Calculated properties

PBEsol+SOC run on TaW₂VP₄ in P-6m2, #187 finished: density of states within about 0.2 eV of the Fermi level = 0.471 states/eV per atom
DFT-HSE06 run on La₂Ag₂O₅ in C2/m, #12, at 2 GPa finished: density of states within about 0.2 eV of the Fermi level = 0.188 states/eV per atom
rev-vdW-DF2 run on HfV₃Ga₂C₂ in P3m1, #156 finished: density of states within about 0.2 eV of the Fermi level = 0.541 states/eV per atom
HSEsol+SOC run on ScPtGa in P-6m2, #187 finished: density of states within about 0.2 eV of the Fermi level = 0.433 states/eV per atom, mean Fermi velocity = 5.183 10⁵ m/s
rSCAN run on ZrRhNiCu in Pmmm, #47 finished: density of states within about 0.2 eV of the Fermi level = 0.303 states/eV per atom, mean Fermi velocity = 3.033 10⁵ m/s
vdW-DF3-opt1 run on ZrTiSnSe₆ in P3m1, #156 finished: density of states within about 0.2 eV of the Fermi level = 0.138 states/eV per atom
DFT (LDA) run on TaPd in P4/nmm, #129 finished: density of states within about 0.2 eV of the Fermi level = 0.564 states/eV per atom, mean Fermi velocity = 4.778 10⁵ m/s
DFT-r2SCAN run on ZnAs in P-1, on the lattice of ZnP finished: density of states within about 0.2 eV of the Fermi level = 0.051 states/eV per atom
DFT-HSE06 run on ZnLi₃ in I4/mmm, #139, with the lattice vectors of ZnAl₃ finished: density of states within about 0.2 eV of the Fermi level = 0.324 states/eV per atom, mean Fermi velocity = 9.989 10⁵ m/s
HSE03 run on InMgBi in F-43m, #216, at 3 GPa finished: density of states within about 0.2 eV of the Fermi level = 0.235 states/eV per atom, mean Fermi velocity = 7.659 10⁵ m/s
DFT-r2SCAN run on MgLaIr2Ge2 in P-3m1 finished: density of states within about 0.2 eV of the Fermi level = 0.464 states/eV per atom, Drude plasma energy (mean over directions) = 4.600 eV, Drude plasma energy (in the basal plane) = 4.882 eV, Drude plasma energy (along c) = 3.975 eV, resistivity times mean free path, ρλ (mean over directions) = 13.83 10⁻¹⁶ Ω m², resistivity times mean free path, ρλ (in the basal plane) = 12.89 10⁻¹⁶ Ω m²
BEEF-vdW run on TiNbMoIr in F-43m finished: density of states within about 0.2 eV of the Fermi level = 0.424 states/eV per atom, mean Fermi velocity = 3.755 10⁵ m/s
DFT-PBEsol run on MoAlN₂ in I4₁/amd, #141 finished: density of states within about 0.2 eV of the Fermi level = 0.338 states/eV per atom
revTPSS run on TiMo₂Sb in Ama2, #40 finished: density of states within about 0.2 eV of the Fermi level = 0.545 states/eV per atom
r2SCAN+D3(BJ) run on VSnSSe₃ in Cm, #8, with the lattice vectors of ZrSnSSe₃ finished: density of states within about 0.2 eV of the Fermi level = 0.329 states/eV per atom, spin polarisation near the Fermi level = 92.44 %, largest spin moment on one atom = 1.420 μB
DFT-PBEsol run on ZrNi₂Si₂ in I4/mmm, #139, +0.75% [001] uniaxial strain finished: density of states within about 0.2 eV of the Fermi level = 0.612 states/eV per atom, Drude plasma energy (mean over directions) = 5.166 eV, Drude plasma energy (in the basal plane) = 4.517 eV, Drude plasma energy (along c) = 6.266 eV, resistivity times mean free path, ρλ (mean over directions) = 9.697 10⁻¹⁶ Ω m², resistivity times mean free path, ρλ (in the basal plane) = 11.65 10⁻¹⁶ Ω m²